We ran HSE06+SOC on electrons in monoclinic Zn3(AsO4)2 [P21/c] and found that its Seebeck coefficient S at T = 600 K and doping concentration 1e+18 cm⁻³ is -454 μV/K, its Seebeck coefficient S at T = 600 K and doping concentration 1e+19 cm⁻³ is -260 μV/K and its Seebeck coefficient S at T = 600 K and doping concentration 1e+20 cm⁻³ is -97 μV/K.

We ran HSE on electrons in monoclinic Ba2NdBiO6 [C2/m] and found that its Seebeck coefficient S at T = 600 K and doping concentration 1e+18 cm⁻³ is -502 μV/K, its Seebeck coefficient S at T = 600 K and doping concentration 1e+19 cm⁻³ is -309 μV/K, its Seebeck coefficient S at T = 600 K and doping concentration 1e+20 cm⁻³ is -158 μV/K and its Seebeck coefficient S at T = 600 K and doping concentration 1e+21 cm⁻³ is -65 μV/K.

When holes in YMgInS4 [Imma] is calculated with r²SCAN+SOC (remark: The undoped crystal's own electrons and holes change the coefficient by 10 μV/K or more up to 10¹⁸ per cm³ at 900 K, and the second set's often at heavier doping and lower temperature too. Those values hang on the gap, and on giving electrons and holes the same relaxation time. r2SCAN usually makes a gap too narrow. HSE06 gives these bands a gap of 1.69 eV), the Seebeck coefficient S at T = 600 K and doping concentration 1e+18 cm⁻³ is 701 μV/K, the Seebeck coefficient S at T = 600 K and doping concentration 1e+19 cm⁻³ is 503 μV/K, the Seebeck coefficient S at T = 600 K and doping concentration 1e+20 cm⁻³ is 309 μV/K and the Seebeck coefficient S at T = 600 K and doping concentration 1e+21 cm⁻³ is 138 μV/K.

When holes in BaMg(CO3)2 [R-3m] is calculated with HSE06+SOC, the Seebeck coefficient S at T = 600 K and doping concentration 1e+18 cm⁻³ is 688 μV/K, the Seebeck coefficient S at T = 600 K and doping concentration 1e+19 cm⁻³ is 490 μV/K, the Seebeck coefficient S at T = 600 K and doping concentration 1e+20 cm⁻³ is 295 μV/K and the Seebeck coefficient S at T = 600 K and doping concentration 1e+21 cm⁻³ is 120 μV/K.

We ran HSE06+SOC on holes in tetragonal SrZrO3 [I4/mcm] and found that its Seebeck coefficient S at T = 600 K and doping concentration 1e+18 cm⁻³ is 818 μV/K, its Seebeck coefficient S at T = 600 K and doping concentration 1e+19 cm⁻³ is 620 μV/K, its Seebeck coefficient S at T = 600 K and doping concentration 1e+20 cm⁻³ is 422 μV/K and its Seebeck coefficient S at T = 600 K and doping concentration 1e+21 cm⁻³ is 229 μV/K.

We ran r²SCAN+SOC on electrons in tetragonal ordered Cd0.5Zn0.5Te [P-4m2] and found that its Seebeck coefficient S at T = 600 K and doping concentration 1e+18 cm⁻³ is -298 μV/K, its Seebeck coefficient S at T = 600 K and doping concentration 1e+19 cm⁻³ is -128 μV/K and its Seebeck coefficient S at T = 600 K and doping concentration 1e+20 cm⁻³ is -52 μV/K.

We ran r²SCAN+SOC on holes in orthorhombic KNaTe [Pnma] and found that its Seebeck coefficient S at T = 600 K and doping concentration 1e+18 cm⁻³ is 662 μV/K, its Seebeck coefficient S at T = 600 K and doping concentration 1e+19 cm⁻³ is 465 μV/K, its Seebeck coefficient S at T = 600 K and doping concentration 1e+20 cm⁻³ is 273 μV/K and its Seebeck coefficient S at T = 600 K and doping concentration 1e+21 cm⁻³ is 106 μV/K.

When holes in cubic ordered Cd0.25Zn0.75Se [P-43m] is calculated with HSE06+SOC, the Seebeck coefficient S at T = 600 K and doping concentration 1e+18 cm⁻³ is 609 μV/K, the Seebeck coefficient S at T = 600 K and doping concentration 1e+19 cm⁻³ is 412 μV/K, the Seebeck coefficient S at T = 600 K and doping concentration 1e+20 cm⁻³ is 223 μV/K and the Seebeck coefficient S at T = 600 K and doping concentration 1e+21 cm⁻³ is 89 μV/K.

We ran r²SCAN+SOC on electrons in Ag3AsO4 [C2/c] (remark: The undoped crystal's own electrons and holes change the coefficient by 10 μV/K or more up to 10¹⁹ per cm³ at 600 K and up to 10¹⁹ at 900 K, and the second set's often at heavier doping and lower temperature too. Those values hang on the gap, and on giving electrons and holes the same relaxation time. r2SCAN usually makes a gap too narrow. HSE06 gives these bands a gap of 1.28 eV) and found that its Seebeck coefficient S at T = 600 K and doping concentration 1e+18 cm⁻³ is -262 μV/K, its Seebeck coefficient S at T = 600 K and doping concentration 1e+19 cm⁻³ is -284 μV/K and its Seebeck coefficient S at T = 600 K and doping concentration 1e+20 cm⁻³ is -131 μV/K.

When electrons in tetragonal Zn5Al2S8 [I-4m2] is calculated with r²SCAN+SOC, the Seebeck coefficient S at T = 600 K and doping concentration 1e+18 cm⁻³ is -403 μV/K, the Seebeck coefficient S at T = 600 K and doping concentration 1e+19 cm⁻³ is -214 μV/K and the Seebeck coefficient S at T = 600 K and doping concentration 1e+20 cm⁻³ is -85 μV/K.

We ran r²SCAN+SOC on holes in tetragonal Sc2WO6 [P42/mnm] and found that its Seebeck coefficient S at T = 600 K and doping concentration 1e+18 cm⁻³ is 678 μV/K, its Seebeck coefficient S at T = 600 K and doping concentration 1e+19 cm⁻³ is 480 μV/K, its Seebeck coefficient S at T = 600 K and doping concentration 1e+20 cm⁻³ is 284 μV/K and its Seebeck coefficient S at T = 600 K and doping concentration 1e+21 cm⁻³ is 110 μV/K.

We ran HSE06+SOC on holes in hexagonal La3MgAlS7 [P63] and found that its Seebeck coefficient S at T = 600 K and doping concentration 1e+18 cm⁻³ is 641 μV/K, its Seebeck coefficient S at T = 600 K and doping concentration 1e+19 cm⁻³ is 444 μV/K, its Seebeck coefficient S at T = 600 K and doping concentration 1e+20 cm⁻³ is 254 μV/K and its Seebeck coefficient S at T = 600 K and doping concentration 1e+21 cm⁻³ is 98 μV/K.

When holes in tetragonal SrSnTa2O7 [I-4m2] is calculated with HSE06+SOC, the Seebeck coefficient S at T = 600 K and doping concentration 1e+18 cm⁻³ is 600 μV/K, the Seebeck coefficient S at T = 600 K and doping concentration 1e+19 cm⁻³ is 401 μV/K, the Seebeck coefficient S at T = 600 K and doping concentration 1e+20 cm⁻³ is 204 μV/K and the Seebeck coefficient S at T = 600 K and doping concentration 1e+21 cm⁻³ is 40 μV/K.

When electrons in orthorhombic BaMgAs2 [Fmm2] is calculated with HSE06+SOC, the Seebeck coefficient S at T = 600 K and doping concentration 1e+18 cm⁻³ is -27 μV/K, the Seebeck coefficient S at T = 600 K and doping concentration 1e+19 cm⁻³ is -125 μV/K and the Seebeck coefficient S at T = 600 K and doping concentration 1e+20 cm⁻³ is -81 μV/K.

When holes in orthorhombic YScO3 [Ibca] is calculated with r²SCAN+SOC, the Seebeck coefficient S at T = 600 K and doping concentration 1e+18 cm⁻³ is 787 μV/K, the Seebeck coefficient S at T = 600 K and doping concentration 1e+19 cm⁻³ is 589 μV/K, the Seebeck coefficient S at T = 600 K and doping concentration 1e+20 cm⁻³ is 391 μV/K and the Seebeck coefficient S at T = 600 K and doping concentration 1e+21 cm⁻³ is 195 μV/K.

When electrons in rhombohedral La6UO12 [R-3] is calculated with HSE06+SOC (remark: The electrons are so heavy that they may hop rather than move in bands, which the calculation assumes), the Seebeck coefficient S at T = 600 K and doping concentration 1e+18 cm⁻³ is -749 μV/K, the Seebeck coefficient S at T = 600 K and doping concentration 1e+19 cm⁻³ is -551 μV/K, the Seebeck coefficient S at T = 600 K and doping concentration 1e+20 cm⁻³ is -351 μV/K and the Seebeck coefficient S at T = 600 K and doping concentration 1e+21 cm⁻³ is -139 μV/K.